formula; symmetry; case; method; remark; result; experimental value
AgScO; No. 129; same cell size and shape as LuAgO; PBEsol; -; "mean distance to the closest neighbouring atom 2.319 Å; mean distance d_avg of the 4 nearest atoms from the Sc site 2.094 Å"; -
GePb₃SiC₄Sn; No. 1; -; r²SCAN; -; "D_calc 8.170 g cm⁻³; mean distance to the closest neighbouring atom 2.126 Å; unit cell dimension a 5.280 Å; b 6.297 Å; unit-cell parameter c 6.454 Å; mean bond length at the Si site for 3-fold coordination 1.909 Å"; -
Zn₂Cd₂MgTe₅; No. 160; -; r²SCAN; without LO-TO splitting; highest optical phonon frequency at Γ 275 1/cm; -
Sn4SSe2Te; C2/m; -; LMBJ; -; calculated electronic band gap 0.00 eV; -
SnMg₂GeO₆; No. 146; -; LDA; -; "hole eff. mass (directional harmonic avg.) 1.870 m₀; mixing enthalpy with respect to R-3 MgGeO₃ and R-3 MgSnO₃ 11.21 meV/atom"; -
half-Heusler RuTaSb; -; -; LDA; -; volume 18.7 Å³/atom; -
Al₄In₂N₃As₃; No. 156; same cell size and shape as Ga₂Al₄N₃As₃; HSE06; -; calculated electronic band gap 0.00 eV; -
SrRhO3; Imma; -; AM05; -; magnetization M 0.16 μ_B/atom; -
CuKI₂; No. 122; -; r²SCAN; -; lowest Γ-point phonon frequency excluding acoustic modes (imaginary reported as negative) 24.56 1/cm; -
Al2TeSe4; I4/m; -; r²SCAN; -; "unit cell dimension a 7.691 Å; unit-cell parameter c 6.371 Å; D_calc 4.383 g cm⁻³; mean distance to the closest neighbouring atom 2.474 Å; shortest Te–X distance (X in the first shell) 2.841 Å; maximum first-shell bond length around tellurium 2.841 Å"; -
ZnCdMgSe₃; No. 8; -; PBEsol; -; "hole eff. mass (directional harmonic avg.) 0.299 m₀; Hill shear modulus 18.38 GPa; E_Hill 49.51 GPa; VRH Poisson's ratio 0.347; longitudinal sound speed in the polycrystalline material 4.052 km/s"; -
Zn₃Cd₂STe₄; No. 160; -; PBEsol+U; -; calculated electronic band gap 0.24 eV; -
K₂FrF₃; No. 164; -; SG4; -; E_form -2.56 eV atom⁻¹; -
Ga4PAsSb2; Pmm2; +0.75% uniaxial strain along [010]; PBEsol; -; volume 24.9 Å³/atom; -
Na₂H₆PtO₆; No. 147; -; DSH; -; calculated electronic band gap 7.06 eV; -
L12 Ni₃Mn; No. 221; under biaxial strain of +1.6% in the (001) plane; rSCAN; -; magnetization M 1.38 μ_B/atom; unstrained Ni3Mn (Cu3Au type, Pm-3m): saturation moment per atom = 1.1 μB (0 K, ordered)